First-principles data

## copper niobium oxide CuNb$_{13}$O$_{33}$ (No. 12)
r²SCAN shifted to the HSE06 gap results
589 nm refractive index along an indicatrix axis inclined at 4° to a: 2.24
real part of the refractive index for E ∥ b at 589 nm: 2.26
index of refraction at 589 nm almost perpendicular to the ab-plane: 2.39

## Nb$_4$GeC$_3$ (No. 194)
r2SCAN results
density of states at the Fermi energy: 0.40 per eV per atom

## potassium copper gold sulfide KCuAu$_2$S$_2$ (No. 12)
r²SCAN+rVV10 shifted to the HSE06 gap results
computed blueshift of the absorption onset from the bandgap: 0.60 eV
absorption threshold for vertical transitions at α = 10 μm⁻¹: 2.88 eV
direct contribution to the absorption coefficient at 589 nm: 0.00 per μm
ideal solar cell efficiency for a 0.5 μm thick absorber with direct absorption only: 9.6 %

## Rb2Se (Pnma)
r²SCAN+rVV10 shifted to the HSE06 gap results
index of refraction along a at a wavelength of 589 nm: 2.01
real part of the refractive index for E ∥ b at 589 nm: 2.00
index of refraction for c-polarized light (589 nm): 2.03